DFT results

1. single W atom adsorbed on Cu(100): transition-state theory on PBEsol with r²SCAN+rVV10's prefactor (remark: the same calculation in r2SCAN+rVV10 missed its lab check on barriers; functionals disagree on its spin) hopping rate per path in the easiest direction at 25 °C 0.011 s⁻¹, hopping rate per path in the easiest direction at 100 °C 8.7 s⁻¹, hopping rate per path in the easiest direction at 250 °C 17000 s⁻¹, hopping rate per path in the easiest direction at 400 °C 1.1e+06 s⁻¹